Simulation summary

FePd3Cu (Cmcm)
functional: MS-B86bl
total magnetic moment per atom: 0.83 μB/atom

Ni2MnGa (I4/mmm), (100) surface, 3.7 Å film
functional: WC
total magnetic moment per atom: 1.13 μB/atom

vanadium dioxide (Cmcm), (110) facet, 14.0 Å film
functional: r²SCAN
total magnetic moment per atom: 0.33 μB/atom

TaCo5 (Cmmm), (100) facet, 7.1 Å film
functional: PBEsol
total magnetic moment per atom: 0.89 μB/atom

V2MnPd6 (C2/m), (001) facet, 7.7 Å film
functional: r²SCAN
total magnetic moment per atom: 0.96 μB/atom

Co2PtNi8 (C2/m)
functional: vdW-DF-C09
total magnetic moment per atom: 0.79 μB/atom

CrAl, film with its surfaces parallel to the (110) planes, about 11 Å thick
functional: r²SCAN
remark: doubtful
total magnetic moment per atom: 0.27 μB/atom

LuMn2Ge2 (I4/mmm), (100) surface, 3.8 Å film
functional: r²SCAN
total magnetic moment per atom: 1.58 μB/atom

RuIr3Co (C2/m), (100) surface, 9.7 Å film
functional: PBEsol
total magnetic moment per atom: 0.34 μB/atom

CrPdPt3 (Cm)
functional: PBEsol
total magnetic moment per atom: 0.28 μB/atom

Sc2MnRh3 (Cmmm), (100) facet, 8.7 Å film
functional: HSE06
total magnetic moment per atom: 0.80 μB/atom

Fe13Ge3 (Pm-3m)
functional: SCAN+rVV10
total magnetic moment per atom: 2.07 μB/atom

YFe4Sn6, (001) film, about 9 Å thick (on the ordered crystal's own axes), with Pb for the outermost Sn
functional: HSE06
total magnetic moment per atom: 0.94 μB/atom

PtCoGe (P3m1), (11-20) facet, 6.1 Å film
functional: PBEsol
total magnetic moment per atom: 0.48 μB/atom

ScVSb, film with its surfaces parallel to the (001) planes, about 13 Å thick (on the ordered crystal's own axes), with Zr for the outermost Sc
functional: AM05
total magnetic moment per atom: 0.05 μB/atom

double perovskite La2FeCoO6 (R-3)
functional: r²SCAN
total magnetic moment per atom: 0.50 μB/atom